[r2SCAN+rVV10] rubidium magnesium chloride (No. 194): shear modulus = 16.9 GPa, Young's modulus = 42.5 GPa, ν = 0.26, density = 2.84 g/cm^3, bulk modulus under hydrostatic loading = 28.9 GPa, A_U = 0.17 [observed: RbMgCl3 (6H, P63/mmc): density 2.77 g/cm³ (single crystal)]
[r2SCAN+rVV10] La₃MgN (No. 47): N quadrupolar coupling magnitude = 0.535 MHz, highest zero-field quadrupole resonance frequency of the N nuclei = 0.516 MHz